Computed values

silanol-terminated alpha-cristobalite SiO2 (101) surface, 4.9 OH nm⁻², all single silanols, etch step (*O)2(*S)SiF + HF(g) + HF(g) → (*O)(*S)SiF2 + *OH + HF(g) (HF breaking the Si-O back bond, with a second HF as the proton's relay; S in place of one of the site's O neighbours), in-plane supercell area: 1.63 nm2 by r2SCAN+rVV10 => minimum possible magnitude of the TS imaginary frequency 328 cm⁻¹